Simulation summary

Q: What does PBE+D3(BJ) give for a 2D slab of monoclinic BiSb$_3$Te$_6$ (space group Cm, no. 8) (2 layers)?
A: The VBM depth below vacuum is 4.74 eV.

Task: estimate the rVV10 result for an yttrium-on-hafnium substitution (site 1 of 2) in trigonal Hf$_3$ZrS$_8$ (space group P$\bar{3}$m1, no. 164) (1 in 9).
Answer: lattice constant a 3.704 Å, unit-cell parameter c 23.14 Å, mean distance between the dopant and its 6 nearest neighbours 2.705 Å and atomic volume change ΔΩ/Ω$_0$ 0.497 %

Q: What does PBEsol give for trigonal InGaAlAs$_3$ (space group P3m1, no. 156)?
A: The computed VBM–CBM gap is 0.31 eV.

Q: What does r²SCAN give for monoclinic CdZn$_3$S$_3$Se (space group Cm, no. 8) (remark: doubtful: it includes the strain energy of another functional's geometry)?
A: The enthalpy of formation is -0.90 eV per atom.

Task: estimate the MACE-MPA-0+D3(BJ) (machine-learned potential) result for the (100) surface plane of monoclinic ScGaO$_3$ (space group C2/m, no. 12) (12.7 Å film).
Answer: surface formation energy 0.83 J/m2

Q: What does RPBE give for the (100) surface plane of tetragonal CaPd$_2$As$_2$ (space group I4/mmm, no. 139) (8.7 Å film) (remark: doubtful)?
A: The N(E) within ~0.2 eV of E$_F$ is 0.436 states/eV per atom.

Q: What does SevenNet-l3i5+D3(BJ) (machine-learned potential) give for tetragonal K$_3$NaTa$_2$Nb$_2$O$_{12}$ (space group P$\bar{4}$m2, no. 115)?
A: The atomic volume is 12.9 Å³/atom.

Q: What does PBEsol give for neutral Rh_{i} in Rh4SrBaGe4 (space group C2/m) (30 atoms/cell)?
A: The maximum host-atom displacement is 0.501 Å.

Task: estimate the PBE+D3(BJ) result for a magnesium-on-antimony substitution in orthorhombic SbSeI (space group Pnma, no. 62) (25% Mg).
Answer: computed width of the largest electronic gap close to E$_F$ 1.284 eV and computed HOMO-LUMO energy gap ΔE$_{HL}$ 0.000 eV
As measured, undoped SbSeI (SbSI type, Pnma) has a band gap of 1.61 eV.

Q: What does PBE give for the (100) surface plane of orthorhombic TiTaCo$_2$Si$_2$ (space group Pmn2$_1$, no. 31) (7.3 Å film)?
A: The N(E) within ~0.2 eV of E$_F$ is 1.075 states/eV per atom.

Task: estimate the r²SCAN result for natrotantite (Na$_2$Ta$_4$O$_{11}$).
Answer: enthalpy of formation -3.02 eV per atom

Q: What does PBE give for the (100) surface plane of rutile VO$_2$ (space group P4$_2$/mnm, no. 136) (6.9 Å film)?
A: The electron work function is 5.79 eV.
In the lab, VO2 (P21/c) shows a work function of 4.81 eV.